Computed values

| formula | system | method | pair binding energy (positive if bound) for B_C (q = -1) + N_C (q = +1) → (B_C–N_C) (q = 0) [eV] | pair binding energy (positive if bound) for B_C (q = -1) + N_C (q = 0) → (B_C–N_C) (q = -1) [eV] |
|---|---|---|---|---|
| cubic diamond (C) | substitutional N atom adjacent to a substitutional B atom | r2SCAN | 2.20 | 0.92 |